{"formula": "Y3AgSiSe7", "sg": "P63", "xc": "r2SCAN+rVV10, without spin-orbit coupling, averaged at 300 K, over all directions", "mean hole mass [mₑ]": 0.91}
{"formula": "La3Zn3SbAs2O3", "sg": "C2/m", "xc": "HSE06", "magnetic moment [μB per atom]": 0.00}
{"formula": "HfTa2Co9", "sg": "R-3m, No. 166", "case": "interstitial hydrogen (H(i))", "xc": "r2SCAN", "binding energy of one added H atom [eV]": 0.20, "volume that one added H atom takes up [Å³]": 0.5, "change of the cell's net moment with one H atom added [μB]": -0.93, "net moment lost on adding one H atom [μB]": 0.93}
{"formula": "Lu2Cu2O2(OH)SeS", "sg": "R-3m, No. 166", "xc": "r2SCAN+D4", "bulk modulus [GPa]": 88}
{"formula": "LiAl5Sb4Te2 (0 1 2) surface", "sg": "C2, No. 5", "xc": "r2SCAN+rVV10", "surface energy [J/m²]": 0.66}
{"formula": "Pt2Sc23Ga7O48", "sg": "P1, No. 1", "xc": "HSE06", "calculated band gap [eV]": 2.70}
{"formula": "NaSrAlH2F4", "sg": "P3", "xc": "HSE06", "calculated least direct gap [eV]": 4.90, "calculated band gap with spin-orbit coupling [eV]": 4.90}
{"formula": "Be27S26 (1 1 0) surface", "sg": "F-43m, No. 216", "xc": "r2SCAN", "adsorption energy of whole H2 in r2SCAN [eV]": -0.06}